Computed values

## reaction Hf(HN(CH3)2)(N(CH3)2)(NH2)* → Hf(N(CH3)2)(NH2)* + HN(CH3)2* on Hf/N-terminated HfN(100)
optB88-vdW//rev-vdW-DF2 results
remark: this method puts whole depositions too far uphill
reaction energy (each species adsorbed separately): -0.15 eV